{"compound": "CuBiSe2", "space_group": "R3m, No. 160", "method": "DFT-PBE", "unit-cell parameter a [angstrom]": 4.227, "cell parameter along the c axis [angstrom]": 21.58, "theoretical density [g/cm³]": 6.421, "⟨dNN⟩ [angstrom]": 2.580}
{"compound": "ordered Mg0.75Zn0.25O", "space_group": "Cmmm, No. 65", "method": "SevenNet-0 (machine-learned potential)", "ΔHf [eV atom⁻¹]": -2.39}
{"compound": "Sc3GaSi", "space_group": "Pm-3m", "method": "DFT-PBE", "remark": "without LO-TO splitting", "maximum zone-center phonon frequency (no LO-TO splitting) [cm^-1]": 470}
{"compound": "Sc2CO", "space_group": "R-3m, No. 166", "method": "TPSS", "remark": "doubtful: it includes the strain energy of another functional's geometry", "ΔHf [eV atom⁻¹]": -2.04}
{"compound": "FeCoO2", "space_group": "P3m1", "method": "vdW-DF-C09", "density of states within about 0.4 eV of the Fermi energy [states/eV per atom]": 1.065, "electron spin polarization in an energy window around EF [%]": -66.29, "maximum spin magnetic moment on a single atom [μ_B]": 3.620}
{"compound": "TiWCo4", "space_group": "F-43m", "system": "+1.5% biaxial strain in the (111) plane", "method": "DFT-PBE", "net magnetic moment μ [μ_B/atom]": 0.30}
{"compound": "FeGe2", "space_group": "Fmmm, No. 69", "system": "biaxial ε∥ = -2%, (110) plane", "method": "DFT-PBE", "remark": "doubtful: the run may have ended in a false, metastable or unconverged electronic or spin state", "density of states within about 0.4 eV of the Fermi energy [states/eV per atom]": 0.432, "maximum spin magnetic moment on a single atom [μ_B]": 1.255, "experimental value": "unstrained FeGe2 (I4/mcm): ordered moment 1 μB (for Fe, 4.2 K, approximate)"}
{"compound": "HfZr3C4", "space_group": "Pm-3m", "system": "+2% uniaxial strain along [111], other dimensions held", "method": "DFT (r2SCAN)", "⟨dNN⟩ [angstrom]": 2.362, "shortest Hf nearest-neighbour distance [angstrom]": 2.362, "longest Hf–neighbour distance in the first coordination sphere [angstrom]": 2.362}
{"compound": "AuAg", "space_group": "R-3m", "system": "started as CuPt type", "method": "SCAN", "density of states within about 0.2 eV of the Fermi energy [states/eV per atom]": 0.271, "average Fermi velocity [10⁵ m/s]": 13.80}
{"compound": "CoAl", "space_group": "R-3m", "system": "+1.5% uniaxial strain along [11-20]", "method": "SevenNet-0 (machine-learned potential)", "volume per atom [Å³/atom]": 12.8}
{"compound": "Mg2ZrTiO6", "space_group": "P4mm, No. 99", "method": "SevenNet-0 (machine-learned potential)", "volume per atom [Å³/atom]": 14.0}
{"compound": "ordered GaTe0.25Se0.75", "space_group": "P3m1, No. 156", "method": "PBE0@PBE", "theoretical minimum vertical band gap [eV]": 1.863}